DFT results

According to GGA-PBEsol, monoclinic (P21/c) HfO2 with Ce on 3.12% of the cation sites (stress-free, one quasi-random Hf31CeO64 cell) has a smallest pseudocubic lattice constant of 5.112 Å, an intermediate pseudocubic lattice constant of 5.187 Å and a pseudocubic long-axis length of 5.283 Å.

At the r2SCAN+rVV10 level, hexagonal wurtzite AlN with 4.17% anion-site P doping (fully relaxed Al48P2N46 supercell) (remark: this method missed its lab check) shows an ε∞ (E ⊥ c) of 4.39 and an out-of-plane optical dielectric constant (parallel to c) of 4.65.